tetragonal SrMgAu₂Zn in I4̄m2; r2SCAN; interband contribution to ε_2 at 0.5 eV: 57; interband contribution to ε_2 at 0.75 eV: 50; interband contribution to ε_2 at 1 eV: 54; interband contribution to ε_2 at 1.25 eV: 29; interband contribution to ε_2 at 1.5 eV: 22; interband contribution to ε_2 at 2 eV: 8.5
rhombohedral LaSc₂MgAu₄ in R3̄m; r2SCAN; interband contribution to ε_2 at 0.5 eV: 87; interband contribution to ε_2 at 0.75 eV: 58; interband contribution to ε_2 at 1 eV: 61; interband contribution to ε_2 at 1.25 eV: 48; interband contribution to ε_2 at 1.5 eV: 22; interband contribution to ε_2 at 2 eV: 8.7
monoclinic Hf₄Ni₂SbAs in Pm; r2SCAN; interband contribution to ε_2 at 3 eV: 13; interband contribution to ε_2 at 5 eV: 12
rhombohedral ScHfAs₂ in R3̄m; r2SCAN; interband contribution to ε_2 at 3 eV: 11; interband contribution to ε_2 at 5 eV: 11
ZrCuInGa in Pmmm; r2SCAN; interband contribution to ε_2 at 0.5 eV: 22; interband contribution to ε_2 at 0.75 eV: 22; interband contribution to ε_2 at 1 eV: 21; interband contribution to ε_2 at 1.25 eV: 18; interband contribution to ε_2 at 1.5 eV: 17; interband contribution to ε_2 at 2 eV: 19
orthorhombic Ba₂Zn₃Ge in Fmmm; r2SCAN; interband contribution to ε_2 at 0.5 eV: 52; interband contribution to ε_2 at 0.75 eV: 52; interband contribution to ε_2 at 1 eV: 29; interband contribution to ε_2 at 1.25 eV: 25; interband contribution to ε_2 at 1.5 eV: 18; interband contribution to ε_2 at 2 eV: 11
orthorhombic YRhAl₄ in Cmcm; r2SCAN; interband contribution to ε_2 at 0.5 eV: 41; interband contribution to ε_2 at 0.75 eV: 45; interband contribution to ε_2 at 1 eV: 40; interband contribution to ε_2 at 1.25 eV: 32; interband contribution to ε_2 at 1.5 eV: 27; interband contribution to ε_2 at 2 eV: 22
monoclinic MgPd₂ in C2/m; r2SCAN; interband contribution to ε_2 at 3 eV: 9.6; interband contribution to ε_2 at 5 eV: 4.8
orthorhombic Ca₂Pd₂Cd in Immm; r2SCAN; interband contribution to ε_2 at 0.5 eV: 41; interband contribution to ε_2 at 0.75 eV: 30; interband contribution to ε_2 at 1 eV: 21; interband contribution to ε_2 at 1.25 eV: 12; interband contribution to ε_2 at 1.5 eV: 10; interband contribution to ε_2 at 2 eV: 9.8
hexagonal ZrReSi in P6̄2m; r2SCAN; interband contribution to ε_2 at 0.5 eV: 24; interband contribution to ε_2 at 0.75 eV: 11; interband contribution to ε_2 at 1 eV: 15; interband contribution to ε_2 at 1.25 eV: 12; interband contribution to ε_2 at 1.5 eV: 15; interband contribution to ε_2 at 2 eV: 22
tetragonal LaFeCoP₂ in I4̄m2; r2SCAN; interband contribution to ε_2 at 0.5 eV: 50; interband contribution to ε_2 at 0.75 eV: 28; interband contribution to ε_2 at 1 eV: 29; interband contribution to ε_2 at 1.25 eV: 22; interband contribution to ε_2 at 1.5 eV: 17; interband contribution to ε_2 at 2 eV: 18
tetragonal SrPt₂Si₂ in P4/nmm; r2SCAN; interband contribution to ε_2 at 3 eV: 7.4; interband contribution to ε_2 at 5 eV: 6.0
tetragonal AcAuGa₆ in P4/mmm; r2SCAN; interband contribution to ε_2 at 0.5 eV: 148; interband contribution to ε_2 at 0.75 eV: 73; interband contribution to ε_2 at 1 eV: 34; interband contribution to ε_2 at 1.25 eV: 23; interband contribution to ε_2 at 1.5 eV: 20; interband contribution to ε_2 at 2 eV: 25
tetragonal CaPd₈Ga₄ in I4/mmm; r2SCAN; interband contribution to ε_2 at 0.5 eV: 102; interband contribution to ε_2 at 0.75 eV: 58; interband contribution to ε_2 at 1 eV: 37; interband contribution to ε_2 at 1.25 eV: 28; interband contribution to ε_2 at 1.5 eV: 21; interband contribution to ε_2 at 2 eV: 15
orthorhombic Ti₂AlGe₃ in Amm2; r2SCAN; interband contribution to ε_2 at 3 eV: 19; interband contribution to ε_2 at 5 eV: 16
tetragonal Sr₈Fe₈O₂₃ in I4/mmm; r2SCAN+U; interband contribution to ε_2 at 3 eV: 7.2; interband contribution to ε_2 at 5 eV: 1.4
hexagonal TiTaGaC in P6̄m2; r2SCAN; interband contribution to ε_2 at 0.5 eV: 35; interband contribution to ε_2 at 0.75 eV: 37; interband contribution to ε_2 at 1 eV: 32; interband contribution to ε_2 at 1.25 eV: 30; interband contribution to ε_2 at 1.5 eV: 25; interband contribution to ε_2 at 2 eV: 17
tetragonal ZrNbTc₂ in P4/mmm; r2SCAN; interband contribution to ε_2 at 3 eV: 31; interband contribution to ε_2 at 5 eV: 17
AgAu5Si in P4/mmm; r2SCAN; interband contribution to ε_2 at 3 eV: 7.0; interband contribution to ε_2 at 5 eV: 4.4
tetragonal La₂AgSn in P4/mmm; r2SCAN; interband contribution to ε_2 at 3 eV: 11; interband contribution to ε_2 at 5 eV: 7.5
PrAs in P4/mmm; r2SCAN+rVV10; interband contribution to ε_2 at 3 eV: 15; interband contribution to ε_2 at 5 eV: 8.4
Sc2AlSn2 in Immm; r2SCAN; interband contribution to ε_2 at 0.5 eV: 31; interband contribution to ε_2 at 0.75 eV: 29; interband contribution to ε_2 at 1 eV: 27; interband contribution to ε_2 at 1.25 eV: 25; interband contribution to ε_2 at 1.5 eV: 22; interband contribution to ε_2 at 2 eV: 16
orthorhombic FeAl₆ in Cmcm; r2SCAN; interband contribution to ε_2 at 3 eV: 36; interband contribution to ε_2 at 5 eV: 7.2
PtBiAs in P213; r2SCAN; interband contribution to ε_2 at 3 eV: 24; interband contribution to ε_2 at 5 eV: 7.5
trigonal ThMgPd₂Ge₂ in P3̄m1; r2SCAN; interband contribution to ε_2 at 0.5 eV: 53; interband contribution to ε_2 at 0.75 eV: 29; interband contribution to ε_2 at 1 eV: 18; interband contribution to ε_2 at 1.25 eV: 13; interband contribution to ε_2 at 1.5 eV: 11; interband contribution to ε_2 at 2 eV: 12
La10Sn4O3 in I4/mmm; r2SCAN; interband contribution to ε_2 at 0.5 eV: 64; interband contribution to ε_2 at 0.75 eV: 24; interband contribution to ε_2 at 1 eV: 15; interband contribution to ε_2 at 1.25 eV: 12; interband contribution to ε_2 at 1.5 eV: 17; interband contribution to ε_2 at 2 eV: 14
tetragonal ZrCoGe in P4/nmm; r2SCAN; interband contribution to ε_2 at 0.5 eV: 29; interband contribution to ε_2 at 0.75 eV: 34; interband contribution to ε_2 at 1 eV: 29; interband contribution to ε_2 at 1.25 eV: 24; interband contribution to ε_2 at 1.5 eV: 22; interband contribution to ε_2 at 2 eV: 18
orthorhombic SrLa₂Ga₄ in Immm; r2SCAN; interband contribution to ε_2 at 3 eV: 9.4; interband contribution to ε_2 at 5 eV: 8.1
Sc2HfCuAu2Zn3 in Amm2; r2SCAN; interband contribution to ε_2 at 0.5 eV: 49; interband contribution to ε_2 at 0.75 eV: 41; interband contribution to ε_2 at 1 eV: 29; interband contribution to ε_2 at 1.25 eV: 25; interband contribution to ε_2 at 1.5 eV: 26; interband contribution to ε_2 at 2 eV: 22
monoclinic Nb₆CS₂ in P2₁/c; r2SCAN; interband contribution to ε_2 at 3 eV: 19; interband contribution to ε_2 at 5 eV: 10
orthorhombic Ru₂CuAl₃ in Cmmm; r2SCAN; interband contribution to ε_2 at 3 eV: 11; interband contribution to ε_2 at 5 eV: 7.3
BaCuBiSb in P4/nmm; r2SCAN+rVV10; interband contribution to ε_2 at 0.5 eV: 28; interband contribution to ε_2 at 0.75 eV: 11; interband contribution to ε_2 at 1 eV: 3.7; interband contribution to ε_2 at 1.25 eV: 1.7; interband contribution to ε_2 at 1.5 eV: 1.4; interband contribution to ε_2 at 2 eV: 3.4